formula & case & functional & remark & E_vac − E_CBM [eV] \\
\hline
SnZnSSe & sheet, -2% uniaxial strain in its plane, at right angles to a shortest lattice vector & PW91 & doubtful & 4.66 \\
ordered Sn₀.₅Ge₀.₅Te & 2D sheet & RPBE & doubtful & 3.47 \\
HfO2 & sheet, +2.4% biaxial strain in its plane & GGA-PBE & - & 2.93 \\
MnNiCl₄ & 2D sheet & r2SCAN+rVV10 & - & 5.10 \\
TiSnS4 & sheet & GGA-PBE & - & 6.26 \\
Bi₃Sb₃SeS₂Te₆ & 2D sheet, strained -1.6% along both in-plane axes & DFT-LDA & doubtful & 4.09 \\
MoSSe & 2D sheet & r2SCAN meta-GGA & doubtful & 3.87 \\
SnI₂ & 2D sheet & GGA-PBE & - & 3.70 \\
Cr2IBr5 & sheet & GGA-PBEsol & doubtful & 4.63 \\
GaSe & 2D sheet & r2SCAN meta-GGA & - & 3.58 \\
MoTe₂ & 2D sheet & HSEsol & - & 3.58 \\
La₂O₂Bi₂Se₃S & 2D sheet & DFT-LDA & doubtful & 4.71 \\
ordered W₀.₅Mo₀.₅S₂ & 2D sheet & SCAN & - & 4.31 \\
ZrPtS2Se2 & sheet & GGA-PBE & doubtful & 4.77 \\
ZrSnS₄ & 2D sheet & r2SCAN meta-GGA & - & 6.22 \\
ordered Sn₀.₇₅Ge₀.₂₅S₀.₂₅Se₁.₇₅ & 2D sheet & HSE06 hybrid DFT & doubtful & 5.26 \\
GeSb₂Te₄ & 2D sheet, uniaxially strained by +2% along a shortest lattice vector & PBEsol+SOC & - & 4.57 \\
ZrMo₂O₈ & 2D sheet, strained +0.5% along both in-plane axes & PBE+D2 & - & 5.48 \\
GeBi₂Te₄ & 2D sheet & GGA-PBE & doubtful & 4.31 \\
ordered W₀.₅Mo₀.₅Te₂ & 2D sheet, uniaxially strained by +1% along a shortest lattice vector & r2SCAN meta-GGA & - & 4.75 \\
H₂CdO₂ & 2D sheet, strained -2% along both in-plane axes & PBEsol+SOC & - & 2.02 \\
ordered InSe₀.₇₅S₀.₂₅ & 2D sheet & r2SCAN meta-GGA & doubtful & 4.33 \\
BiSb₃Se₆ & 2D sheet, strained +1.5% along both in-plane axes & GGA-PBEsol & - & 5.20 \\
GeBiInTe₄ & 2D sheet, uniaxially strained by -1.2% along a shortest lattice vector & PW91 & doubtful: the cells may differ in a second way, such as a distortion that only some of them made, so their differences needn't come from the stated change & 4.92 \\
BaGeO₂ & 2D sheet, in the PbGeO₂ lattice & WC & doubtful: the pseudopotential, basis or grid may have caused an error & 0.38 \\
SbI₃ & 2D sheet & r2SCAN meta-GGA & - & 3.92 \\
BiSbIBr5 & sheet, +0.75% biaxial strain in its plane & HSE06@PBE & doubtful & 4.15 \\
ZrSeTe & 2D sheet & DFT-LDA & doubtful & 5.39 \\
GeS & sheet, +1.2% biaxial strain in its plane & revPBE & - & 3.11 \\
HfNBr & 2D sheet & GGA-PBEsol & - & 4.15 \\
GeBi₂STe₃ & 2D sheet & GGA-PBE & doubtful & 4.27 \\
CdBi2S4 & sheet & WC & - & 5.15 \\